Simulation summary

compound, space group, system, method, remark, result
reaction Rh(acac)(cod)* → Rh(acac)* + cod* on Rh(111) precovered with 11.4 Al per nm², -, "1.57 nm² cell, acac: acetylacetonate, cod: 1,5-cyclooctadiene", harmonic transition-state theory on optB88-vdW//rev-vdW-DF2, "the same calculation in rev-vdW-DF2 missed its lab check on clean surfaces' barriers; the layer has a lower arrangement that the search missed; the barrier may be far too high, as the path may not begin at the reactant's lowest pose; the saddle has no imaginary mode on a rigid slab; the surface itself rearranges; the search may have missed a lower arrangement of the layer; may be too fast, as any rise to the separated fragments isn't counted", "log10 γ at 300 °C, γ = reaction probability per gas-surface collision 0.0"
monoclinic HfO2, P21/c, "La on Hf's site next to Zr on Hf's site, charge +1, spin 1, about C1 symmetry, nucleus: La with 7 O at 2.31 to 2.42 Å, part of the defect, 2.34 Å from the atom with the most spin", PBEsol on HSE06 geometries, -, local spin population from Voronoi analysis 0.046 electrons
"(001) surface of anatase TiO₂, initially clean, following adsorption of 1.6 HBr nm⁻²", -, lateral cell area of 1.28 nm², r2SCAN+rVV10, "a rebuilt layer, which a real surface needn't reach; the starting surface has a lower form", HOMO level of the slab's upper half relative to vacuum -7.74 eV; conduction band edge of the slab's upper half on the absolute (vacuum) scale -5.41 eV
a-Ga₂O₃, -, "O atom (bonded to 3 Ga; 2.38 Å from the defect) at an O vacancy with one H 2.1 Å away (charge -1; as H on metal; the missing O was bonded to 3 Ga; the metals nearest to the vacant site are Ga at 1.4 Å, Ga at 1.6 Å, Ga at 2.2 Å, Ga at 3.2 Å and Ga at 3.6 Å)", r2SCAN meta-GGA, such values missed their lab check; a learned potential made the glass; metals trap two of the electrons, NQCC C_Q for ¹⁷O 4.74 MHz; EFG asymmetry parameter η 0.80
clean (100) surface of TiN, -, "surface N atom (bonded to 5 Ti, and to Zr of the adsorbate; 0.1 Å above the adsorbate-free surface's top heavy atom) beside the adsorbed product of the step ZrCl4 → ZrCl3* + Cl*, surface coverage 0.86 nm⁻²", RPBE ΔSCF on r2SCAN+rVV10 geometries, "its lab check passed, but had no case like this; the product may have lower forms", N 1s core-level binding energy relative to E_F (calibrated against one experimental peak) 397.61 eV; N 1s core-level shift with respect to the substrate line 0.39 eV
the aqueous cleavage of the B-O bond of B(OH)2-OPO(OH)2 (a cluster model of borophosphosilicate glass) by water (helped by H3PO4), -, "3 further explicit waters, etchant at 1 mol/L, associative path", ωB97M-V/SMD//B3LYP-D4, this method missed its lab check, ΔG_RC relative to isolated reactants (T = 25 °C) -9.6 kJ mol⁻¹
interstitial O near the interface of amorphous Al2O3 on amorphous InGa3Zn2O8, -, "3.6 Å into the amorphous Al2O3 from interface 1, bonded to 1 Al + 1 O at charge +1, bonded to 4 Al at charge -2", HISS, one site in one model; a metastable level in HSE06; the same calculation in HSE06 missed its lab check, Fermi level above the amorphous InGa₃Zn₂O₈ VBM at which charge states 0 and -1 have equal formation energy 2.86 eV; Fermi level above the amorphous InGa₃Zn₂O₈ VBM at which charge states -1 and -2 have equal formation energy 2.60 eV
LaAlO₃ (amorphous), -, "one H2 molecule, at one cell's bottleneck, in a ring of 2 Al, 2 La and 4 O atoms, centred 1.13 Å from the nearest atom of the undisturbed glass, closest contact H to O 1.87 Å", rev-vdW-DF2 on r2SCAN+rVV10 geometries, "not checked against measurements; a learned potential made the glass; bonds of the glass change; for the intact gas, which may also react with the glass; a lower site may be missing", migration barrier from the lowest-energy site to the highest saddle point on the most favorable path through the glass 1.16 eV
"Ba,W-codoped polar orthorhombic ZrO₂ (Pca2₁) with 3.12% Ba and 3.12% W on the cation sites", -, "zero stress, one Zr₃₀BaWO₆₄ SQS supercell, coherent switching path through the t-phase", DFT (PBEsol), not checked against measurements, "polarisation switching barrier 31.0 meV per formula unit; reaction energy of polarization switching, E_final − E_initial, without dopant rearrangement -10.3 meV per formula unit; P_s = ΔP/2 along the c axis 52.6 μC/cm²"
"substrate-free Hf₀.₅Zr₀.₅O₂ film 6 cation layers thick, cut parallel to the (001) plane of the monoclinic P21/c crystal", -, "Hf and Zr in alternate planes, 2×1 cell, bare, doped with 2 N for O and 1 O vacancy per 53 Å² cell, dopants in the outermost cation layer at the face with the lower vacuum level before doping", r2SCAN+rVV10, not checked against measurements, "dissolution energy of N from NH₃ with formation of H₂O 2.635 eV per N; doping-induced shift in the vacuum-level offset (high-E_vac side minus low-E_vac side, as assigned before doping) 0.58 eV"
CdTe (space group F-43m) doped with 4.5×10²⁰ cm⁻³ I occupying 3.12% of the Te sublattice, -, "non-SOC calculation, ordered array of charge-neutral dopants, undoped r2SCAN+rVV10 cell parameters", HSE06 on r2SCAN geometries, this method missed its lab check; the sampled k-points may miss some valleys, E_F − E_VBM 2.548 eV; absorption-edge blueshift 1.111 eV; m*_opt (electrons) 0.341 m₀; unscreened free-carrier plasma energy 1.35 eV
tungsten mononitride (WN), Pm-3m, "Cr_W defect, chemical potentials bounded by the elemental phases or spontaneous vacancy formation, competing compounds not considered", RPBE on r2SCAN geometries, not checked against measurements, "solution energy of Cr under W-rich conditions, relative to bulk Cr 0.45 eV; solution energy of Cr under N-rich conditions, relative to bulk Cr -0.02 eV"
"4H polytype SiC(11-20), adsorbed H coverage 22.4 nm⁻² on the initially clean surface", -, lateral cell area of 1.07 nm², r2SCAN+rVV10, "a rebuilt layer, which a real surface needn't reach; from a provisional projection", "ICOHP_avg,before of retained C–Si back bonds for surface C that ends up bonded to 1 added H -8.18 eV; mean ICOHP of remaining carbon–silicon back bonds after the modification at surface C attached to 1 added H -7.22 eV"
non-crystalline In–Ga–Zn oxide with [In]:[Ga]:[Zn] = 1:3:6, -, "O atom (bonded to 2 Ga and 1 Zn; 3.04 Å from the defect) (the higher in coupling of 2 such) at an O vacancy (charge 0; the missing O was bonded to 1 Ga and 3 Zn; nearest metals Zn at 1.5 Å, Ga at 1.6 Å, Zn at 2.0 Å, Zn at 2.7 Å and Zn at 3.5 Å)", r2SCAN meta-GGA, such values missed their lab check; a learned potential made the glass, NQCC C_Q for ¹⁷O 6.25 MHz; EFG asymmetry parameter η 0.12
amorphous In-Ga-O with In:Ga = 1:2, -, "O atom (bonded to 1 In and 2 Ga; to 1 In and 3 Ga without the defect; 2.88 Å from the defect) at interstitial H (charge -1; as a hydroxyl; nearest metals Ga at 2.3 Å, In at 2.5 Å, In at 2.5 Å, In at 2.8 Å and Ga at 3.1 Å)", r2SCAN meta-GGA, "such values missed their lab check; a learned potential made the glass; metals trap two of the electrons, and in HSE06 such forms are almost never as stable as charge +1; includes a lasting rearrangement of the glass", NQCC C_Q for ¹⁷O 4.69 MHz; EFG asymmetry parameter η 0.57
O-vacancy defect in an a-In-Nb-O film composition of In:Nb = 5:1 (atomic), -, average over sites, HSE06 hybrid DFT, a learned potential made the glass; not checked against measurements, "minimum single-hop barrier for vacancy migration, q = +2 0.55 eV"
unsupported (010) nanosheet comprising 6 cationic layers of orthorhombic Pca21-Hf₀.₅Zr₀.₅O₂, -, "polar axis c, Hf and Zr in alternate planes, 2×1 cell, bare, doped with 1 Si for Hf per 53 Å² cell, dopants in the outermost cation layer", r2SCAN on r2SCAN+rVV10 geometries, the same calculation in r2SCAN+rVV10 missed its lab check, segregation energy relative to the film center (negative = favorable) -1.089 eV per Si
tetragonal (P42/nmc) HfO2 with Ba on 3.12% of the cation sites and Ta on 6.25% of the cation sites, -, "stress-free, one quasi-random Hf29Ta2BaO64 cell", HSE06 on r2SCAN+rVV10 geometries, "not checked against measurements; the tetragonal cell is distorted, and is tetragonal only on average", "highest occupied level relative to that of the polar Pca2_1 phase, aligned at the anions -0.34 eV; anion-aligned conduction band edge, with the polar Pca21 phase's conduction band edge as zero 0.09 eV"
amorphous Ga-Zn oxide (Ga:Zn = 1:1), -, "Zn atom (bonded to 4 O; to 5 O without the defect; 2.39 Å from the defect) at an O vacancy holding one H (charge -1; as H on metal; the missing O was bonded to 2 Ga and 2 Zn; nearest metals Ga at 1.1 Å, Ga at 1.7 Å, Zn at 2.3 Å, Zn at 2.4 Å and Zn at 3.5 Å)", r2SCAN meta-GGA, such values missed their lab check; a learned potential made the glass; metals trap two of the electrons, ⁶⁷Zn quadrupole coupling C_Q (eQV_zz/h) 14.2 MHz; EFG asymmetry parameter η 0.68
pre-reaction complex of the gas-phase protolysis RhF₅I + HI → RhF₄I₂ + HF, -, calculated as a doublet, ωB97M-V//ωB97X-D3(BJ), not checked against measurements; spin-contaminated; a ground state's spin is unsure, relative enthalpy ΔH at 298 K (isolated reactants taken as zero) -84.8 kJ mol⁻¹
reaction RuCp2* → Ru(cyclo[CCHCHCHCH])(Cp)* + H* on Ru(0001) precovered with 7.5 NH per nm², -, simulation cell of 1.59 nm² in the surface plane, harmonic transition-state theory on rev-vdW-DF2, "this method missed its lab check on clean surfaces' barriers; the layer has a lower arrangement that the search missed; any barrier to entering the layer is left out; may be too fast, as any rise to the separated fragments isn't counted", "log10(s_r) at 300 °C, with s_r the reactive sticking coefficient without blocking by the layer -0.7"
Mo, Im-3m, "solute Ge on the (110) surface, unreconstructed, with the step along [1-11], on the vicinal (5 4 -1) surface with terraces 11.5 Å wide, one Ge per 8.1 Å of step, with Ge attached to the step as an adatom", DFT (PBEsol), -, vertical distance above the unrelaxed step edge -0.21 angstrom; lateral offset from the unrelaxed step edge toward the lower terrace 2.42 angstrom; nearest Ge–Mo separation 2.59 angstrom
amorphous In-Zn oxide (In:Zn = 2:1), -, "O atom (neighbours In at 2.13 Å (which has 6 O), In at 2.13 Å (4 O), In at 2.17 Å (5 O), In at 2.39 Å (6 O); 2.36 Å from the defect) at an O vacancy (charge 0; the missing O was bonded to 3 In; nearest metals In at 1.6 Å, In at 2.0 Å, In at 2.1 Å, Zn at 3.6 Å and Zn at 3.6 Å)", HSE06 ΔSCF on r2SCAN geometries, not checked against measurements; a learned potential made the glass, "E_B(O 1s) − ⟨E_B(O 1s, defect-free film)⟩ 0.05 eV"
ZnSe (F-43m) with I on 6.25% of the Se sites (1.4×10²¹ cm⁻³), -, "periodic array of neutral dopants, at the undoped r2SCAN lattice", r2SCAN meta-GGA, the same calculation in HSE06 missed its lab check, "relative shift in the optical (conductivity) effective mass caused by the spin–orbit interaction (undoped host, rigid-band model, matched electron concentration) 0.0 %"